Pr2Sm3Sn4 (P21/c); DFT (r2SCAN) (remark: 4f levels left out); theoretical VBM–CBM gap: 0.00 eV
cesium manganese sulfide (Cs2MnS2) (Ibam, No. 72); hybrid DFT (HSE06); theoretical VBM–CBM gap: 3.40 eV
manganese germanide (MnGe) (P6_3/mmc, No. 194), (11-23) surface; DFT (r2SCAN); surface energy: 1.26 J m⁻²
yttrium carbide (Y3C2) (C2/m, No. 12); optB86b-vdW; mean atomic volume: 20.1 Å³ per atom
anti-Ruddlesden–Popper Bi2Ca4O; DFT (r2SCAN); mean atomic volume: 26.4 Å³ per atom
manganese gallium germanide (MnGaGe) (P4/nmm, No. 129); r2SCAN+DMFT at 600 K with a fixed double counting; smaller of the magnetic-ion shares of the valence and conduction band edge states in DMFT, taken as 0 when no gap exists or a wide band sets it: 0.00 %; average long-lived magnetic moment of the Mn atoms from DMFT: 2.26 Bohr magnetons
LuMnPb2 (Pbam); DFT (r2SCAN); enthalpy of formation: -0.22 eV per atom
rubidium copper sulfide (RbCu2S3) (Cmcm, No. 63), (010) surface; DFT (r2SCAN); surface energy: 0.25 J m⁻²
Ti-Zn-Ga compound Ti3Zn2Ga (Cmmm, No. 65); r2SCAN+rVV10; max. atomic moment: 0.81 Bohr magnetons; J_s: 0.00 T; absolute value of the spin polarization at E_F: 0.00 %; energy gain of the FM state over the most stable alternative spin configuration: -9 meV per magnetic atom
CaAu (Cmcm); DFT (r2SCAN); mass density: 7.83 g/cm³; energy relative to competing phases: -43 meV atom⁻¹; atomization energy per atom: 3.60 eV per atom; DOS at E_F: 0.63 per eV per atom
Mn-Co-Al compound Mn2Co3Al (Cmmm, No. 65); DFT (r2SCAN); theoretical VBM–CBM gap: 0.00 eV
BaPd2InSn (P4/nmm); DFT (r2SCAN); magnetization M: 0.00 μ_B/atom
FeSO4·4H2O (P21/c); r2SCAN+U+rVV10; mass density: 2.40 g/cm³; energy relative to competing phases: 0 meV atom⁻¹; vs experiment: density 2.28 g/cm³ (rozenite, calculated from X-ray cell)
YZrN2 (R-3m); DFT (r2SCAN); bulk modulus K: 216 GPa
Zr-Ir compound Zr2Ir (I4/mcm, No. 140); DFT (r2SCAN); magnetization M: 0.00 μ_B/atom
rock salt CV; DFT (r2SCAN); shear elastic modulus: 229 GPa; modulus of elasticity in tension: 555 GPa; vs experiment: shear modulus 159 GPa, Young's modulus 422 GPa